C5H9N9 [#11] | r²SCAN+rVV10 | energy above hull 295 meV/atom | cohesive energy 4.40 eV/atom | density 1.65 g/cm³
Y4Ti2Nb2O15 (yttrium titanium niobium oxide) [#44] | r²SCAN | hole mass (along b) 1.9 m_e | hole mass (along a) 2.9 m_e | hole mass (along c) 4.4 m_e
MgIn4Ga [C2/m] | r²SCAN | states at the Fermi level 0.39 per eV per atom
PdZn3 intermetallic [#139] | r²SCAN | states at the Fermi level per eV per atom of its element (Pd 4d) 0.16 | states at the Fermi level per eV per atom of its element (Zn 3d) 0.006